SCAN gives Ba2MnNiO6 (No. 123) a net moment of 0.5 μB per atom.